Sc₆InN₇ in I4/mmm, No. 139; r²SCAN; frequency of the lowest Γ-point optical mode (negative values denote imaginary frequencies) 99.86 1/cm; average lattice thermal conductivity at 300 K 18.01 W/m·K; basal-plane (⊥ c) lattice thermal conductivity at T = 300 K 21.62 W/m·K; lattice thermal conductivity κ_L along c at 300 K 10.80 W/m·K; isotopically pure lattice thermal conductivity κ_pure at 300 K, averaged over x, y and z 18.03 W/m·K
V₄RhAu₃ in I4/mmm, No. 139, on the lattice of Ta4RhAu3; WC; average DOS within approximately ±0.2 eV of the Fermi level 1.129 states/eV per atom; max. atomic spin moment m_s 0.000 μ_B
DyPtSi₃ in I4mm, No. 107; r²SCAN; average DOS within approximately ±0.2 eV of the Fermi level 0.630 states/eV per atom; electron spin polarization in an energy window around E_F -55.36 %; max. atomic spin moment m_s 4.535 μ_B
LaAuSb in P6₃mc, No. 186; GGA-PBEsol; bulk modulus B_0 76 GPa
stannite copper zinc germanium sulfide; r²SCAN; theoretical E_g (direct) 0.776 eV; vs lab value: band gap 2.25 eV (stannite, 300 K, direct)
InSb2Te in P-1; HISS; theoretical energy band gap 0.00 eV
LaRh₂B₂N in I4/mmm, No. 139; GGA-PBEsol; average DOS within approximately ±0.2 eV of the Fermi level 0.176 states/eV per atom; modulus of rigidity (Hill average) 88.95 GPa; E_Hill 234.8 GPa; elastic stiffness constant C11 311.8 GPa; elastic stiffness constant C12 170.2 GPa; elastic stiffness constant C13 160.2 GPa
LiFeHf₂O₆ in R3, No. 146; HSE06 (remark: doubtful: two programs disagree under PBEsol); formation energy from the elements -2.84 eV atom⁻¹
SrZn₂F₆ in P3̄1m, No. 162, -2% uniaxial strain along [1-100]; DD-RSH-CAM; theoretical energy band gap 11.71 eV
NbBSe in R-3m, -0.75% uniaxial strain along [1-100]; v2-sregTM; average DOS within approximately ±0.2 eV of the Fermi level 0.230 states/eV per atom
Ge2PtS2Te in P3m1; rev-vdW-DF2; volume 20.9 Å^3/atom
Mg3BN3 in P4/mmm; optB88-vdW (remark: doubtful: the gap is so narrow that the bands may be inverted); conduction-band effective mass 0.24 m_0
ordered Sc₀.₅Al₀.₅N in Pmmn, No. 59, -1.5% uniaxial strain along [100]; BLYP; volume 10.2 Å^3/atom
NiPdAu2Sb8 in I4/mmm; r²SCAN; crystal density 8.579 g/cm3; ⟨d_NN⟩ 2.819 Å; unit-cell edge length a 6.642 Å; c-axis lattice parameter 13.45 Å; ⟨d⟩ from the Sb site to its 10 NNs 3.157 Å
Fe₆Co₂NiSi₃ in Imm2, No. 44; GGA-PBEsol; volume 10.7 Å^3/atom
BiVO4 in C2; HSE06; energy at which optical absorption first reaches 10 per micrometre 4.787 eV; power reflection coefficient at 589 nm 11.91 %; real refractive index (589 nm) 2.054; Im(ñ) at 589 nm 0.000; real refractive index (193 nm) 2.194; Im(ñ) at 193 nm 1.064; vs lab value: BiVO4 (phase not stated): refractive index 2.45 (single crystal, at 670 nm, mean refractive index)
MnIrCoSi in F4̄3m, No. 216, at 12 GPa; HISS; volume 11.9 Å^3/atom
PdAu₄Sn in C2/m, No. 12, +1.5% biaxial strain in the (010) plane; r²SCAN (remark: without LO-TO splitting); maximum zone-center phonon frequency (no LO-TO splitting) 137 1/cm
Na₃Ta₂NbO₉ in Cmmm, No. 65; HSE06; formation energy from the elements -2.67 eV atom⁻¹
Mg₃Hf₂TiIr₃Ga₃ in Imm2, No. 44, +3.6% biaxial strain in the (001) plane, other dimensions held; r²SCAN; ⟨d_NN⟩ 2.747 Å; shortest Mg nearest-neighbour distance 2.688 Å; longest Mg bond length in the first coordination shell 3.383 Å
Cs2TiBr5I in I4mm, +1% biaxial strain in the (110) plane; GGA-PBEsol; elastic strain energy 0.336 meV/atom; mean in-plane stress (negative in compression) 0.150 GPa
Sc₆Co₂NiPt₃ in I4mm, No. 107; PET-OMat-S (machine-learned potential); modulus of rigidity (Hill average) 37.58 GPa; E_Hill 102.1 GPa; maximum phonon frequency at Γ (simulation cell) 269.0 1/cm; Sc₃CoNi₂–Sc₃CoPt₂ mixing energy (P4/mmm endmembers as reference) -4.549 meV/atom; VRH Poisson's ratio 0.358; polycrystalline P-wave velocity 4.475 km s⁻¹
Hf₄CO₃ in Pm3̄m, No. 221; SevenNet-l3i5 (machine-learned potential) (remark: without LO-TO splitting); maximum zone-center phonon frequency (no LO-TO splitting) 586 1/cm
ordered Ge₀.₅Si₀.₅C in P6̄m2, No. 187; LDA; volume 14.4 Å^3/atom